DD-r²SCANH run on Cr2In3ScO12 [Amm2] finished: median ħω of optical transitions = 7.370 eV
MS-PBEl run on GaAlSeSTe [Cc] finished: median ħω of optical transitions = 5.674 eV
B3PW91 run on SnSiC4N8 [P-43m] finished: median ħω of optical transitions = 8.639 eV
DFT-HSE06 run on Sn3SrBaO8 [Cm] finished: median ħω of optical transitions = 10.80 eV
DFT-PBEsol run on wurtz-stannite HgAg2GeS4 finished: median ħω of optical transitions = 3.949 eV
revPBE0 run on Sn2Ge2SeTe3 [Cm] (remark: doubtful) finished: median ħω of optical transitions = 2.466 eV
DFT-HSE06 run on WCrInScO8 [P3m1] finished: median ħω of optical transitions = 7.718 eV
DFT-r2SCAN run on V2Mg3O8 [R-3m] finished: median ħω of optical transitions = 7.138 eV
DFT-r2SCAN run on Ge2Mg2S3Te [Cm] finished: median ħω of optical transitions = 3.815 eV
DFT-HSE06 run on Al2AsN [Cm] finished: median ħω of optical transitions = 5.855 eV
vdW-DF2 run on VSe2H [R3m] finished: median ħω of optical transitions = 2.812 eV
M11 run on Pb5SnS3Te3 [Cm] finished: median ħω of optical transitions = 7.746 eV
HSE06+BSE run on TiBaAs2O8 [P-3] finished: median ħω of optical transitions = 7.873 eV
DD-RSH-CAM run on RbICl6 [R-3m] finished: median ħω of optical transitions = 6.393 eV
DFT-HSE06 run on Ir2As2TeSe [P2_1] finished: median ħω of optical transitions = 4.785 eV, E_mix (ref. IrAsTe and IrAsSe, both P213) = 28.74 meV/atom
DFT-PBEsol run on Cs2Rb4Au6Sb3As [Pm] finished: median ħω of optical transitions = 2.837 eV, E_mix (ref. CsRb2Au3Sb2 and CsRb2Au3As2, both R-3m) = 2.216 meV/atom
DFT-PBEsol run on Au2SiO3 [Cc] finished: median ħω of optical transitions = 5.503 eV
DFT-r2SCAN run on CaP [P-62m] finished: median ħω of optical transitions = 4.416 eV
DFT-HSE06 run on Ag2SrGeS4 [I222] finished: median ħω of optical transitions = 6.913 eV
DFT-HSE06 run on Li4HfTi3Rh4Pb4 [P-43m] finished: median ħω of optical transitions = 3.434 eV, E_mix (ref. LiHfRhPb and LiTiRhPb, both F-43m) = 2.665 meV/atom
mBJ run on ZnCd4Se2S3 [C2] finished: median ħω of optical transitions = 6.750 eV
HSE06+BSE run on Si2AsNO [P2_1] finished: median ħω of optical transitions = 5.872 eV
DFT-PBEsol run on Ba2CuAg3O4 [C2/m] finished: median ħω of optical transitions = 4.758 eV, E_mix (ref. BaCu2O2 and BaAg2O2, both I41/amd) = -2.401 meV/atom
OFR2 run on SnAlLiSe4 [Imma] finished: median ħω of optical transitions = 4.812 eV